Computed values

We ran rev-vdW-DF2 on the band of the O-H stretch of hydrogen-bonded OH bonded to Hf and Si (one mode per cell) at the reacting site before the step O-HfCl3* + H2O2 → O-HfCl2(OOH)* + HCl (earlier: HfCl4 binds at O-H and loses Cl as HCl) on α-cristobalite SiO$_{2}$(101) with a single-silanol density of 4.9 nm⁻² (1.6 nm² surface cell) (remark: such values missed their lab check in r2SCAN+rVV10) and found that its harmonic wavenumber is 3392 cm-1.